{"formula": "In4AlN5", "sg": "C2/m, no. 12", "case": "-1% biaxial strain parallel to (001)", "xc": "MACE-MPA-0+D3(BJ) (machine-learned potential)", "strain energy per atom [meV atom⁻¹]": 2.806, "⟨σ∥⟩ (tension positive) [GPa]": -3.865}
{"formula": "Cd3SSeTe", "sg": "P3m1", "case": "+3% biaxial strain in the (0001) plane, other dimensions held", "xc": "PBEsol0", "calculated bandgap [eV]": 1.16}
{"formula": "In4Al2P5As", "sg": "Pm, no. 6", "xc": "PBE", "harmonic mean of the directional hole effective masses [mₑ]": 0.371}
{"formula": "Li", "sg": "Im-3m, no. 229", "measured": "bulk modulus = 12.1 GPa", "xc": "PW91", "incompressibility [GPa]": 13}